- bare Ti(0001) substrate, ordered monolayer of the phosphonic acid C12H27O3P (R-PO(OH)2 → RPO3H* + ½ H2, R = dodecyl), packing density 4.49 molecules/nm², 1 per supercell: rev-vdW-DF2 (remark: r2SCAN+rVV10's magnetism here may be an artefact; without spin, though the layer may be magnetic) total number of gauche linkages in the tails 0 per cell, avg. no. of bonds to substrate 4 per molecule, mean bonding distance between oxygen in the molecule and titanium in the surface 2.18 Å